KTl2BS3 (P2_1/m, no. 11); r2SCAN + spin-orbit coupling; valence spin splitting 0.00 meV; valence spin splitting coefficient α 0.00 eV Å; conduction spin splitting 0.00 meV; conduction spin splitting coefficient α 0.00 eV Å
Sc2TiGaC (P4/mmm); r2SCAN meta-GGA; unscreened plasma energy of free electrons 2.94 eV; least unscreened plasma energy over polarisations 2.81 eV; lowest plasmon 0.64 eV; interband onset 0.69 eV; width of clear window above plasmon 0.05 eV; sunlight absorbed by an opaque piece 52 %
C4H6N4O4 (P-1, no. 2); r2SCAN+rVV10 shifted to the HSE06 gap; onset of direct absorption at 1 per μm 4.12 eV; calculated onset above band gap 1.20 eV; onset of direct absorption at 10 per μm 4.16 eV; direct absorption at 589 nm 0.00 per μm; efficiency of an ideal solar cell 0.5 μm thick by direct absorption 1.8 %
La10Sn3Sb3 (P-62m, no. 189); r2SCAN meta-GGA; net magnetic moment 0.4 μB/atom
Cu3Sn (Cmcm); r2SCAN meta-GGA; elastic constant (C44) 56.5 GPa; elastic constant (C55) 59.7 GPa; elastic constant (C66) 35.0 GPa
Ca3Rh4Sb4 (Immm, no. 71); r2SCAN meta-GGA; reflectance (450 nm) 44 %; reflectance (550 nm) 45 %; reflectance (633 nm) 44 %; reflectance (650 nm) 45 %
Ti2Ir2Sn (P4/mbm, no. 127); r2SCAN meta-GGA; colour CIELAB (L*) 81; colour CIELAB (a*) -3; colour CIELAB (b*) 0.00; colour CIELAB (C*) 3
SrGeO4H2 (I-42d, no. 122); r2SCAN shifted to the HSE06 gap; refractive index at long wavelengths 1.69; electronic permittivity 2.86; refractive index at 589 nm 1.71; birefringence at long wavelengths 0.033; birefringence at 589 nm 0.034; Abbe number 60
Ti3Mn2Au (P4/mmm, no. 123); r2SCAN meta-GGA; shear modulus 45.1 GPa; Young's modulus 115 GPa; Poisson ratio 0.28; density 8.10 g/cm³; hydrostatic bulk modulus 86.4 GPa; universal anisotropy index 0.87
BaNi5InP2 (P4/mmm, no. 123); r2SCAN meta-GGA (remark: metallic, and in good metals electrons carry most of the heat); bulk over shear modulus 3.01; longitudinal sound speed 4.02 km/s; transverse sound speed 1.93 km/s; mean sound speed 2.17 km/s; Debye temperature 257 K; minimum lattice thermal conductivity 0.70 W/(m K)
Cs2CaVCl6 (Fm-3m); HSE06 hybrid DFT; sizes of the largest moments within atomic spheres (V) 2.51 μB
C24H24O18Yb2 (P-1, no. 2); r2SCAN+rVV10 shifted to the HSE06 gap; onset of direct absorption at 1 per μm 3.99 eV; calculated onset above band gap 0.20 eV; onset of direct absorption at 10 per μm 6.74 eV; direct absorption at 589 nm 0.00 per μm; efficiency of an ideal solar cell 0.5 μm thick by direct absorption 0.0 %